DFT results

compound  system  theory  remark  result
interstitial O near the a-HfO2/a-In3GaZn2O8 interface  5.1 Å from interface 1 in a-HfO2, coordinated by 3 Hf and 1 O in the +2 charge state and by 3 Hf in the -2 charge state  TASK  one site in one model; one charge is only metastable; the defect moves or rebonds away from this site; the same calculation in HSE06 missed its lab check  thermodynamic transition level ε(+2/0) relative to the valence band maximum of amorphous In3GaZn2O8 -1.33 eV
Al_In defect near the interface between amorphous Al2O3 and the amorphous In3GaZn2O8 beneath it  site in the amorphous Al2O3 film, 0.1 Å off interface 1, CN = 5 (O)  HSE06 hybrid DFT  one site in one model; a metastable level; the glass itself may hold the carrier; involves a charge at which the stack's own anions bond to each other; this method missed its lab check  thermodynamic transition level ε(+2/+1) relative to the valence band maximum of amorphous In3GaZn2O8 1.26 eV; EC − Et (+2/+1, a-In3GaZn2O8) 1.01 eV; thermodynamic transition level ε(+2/+1) relative to the valence band maximum of amorphous Al2O3 1.08 eV; EC − Et (+2/+1, a-Al2O3) 4.35 eV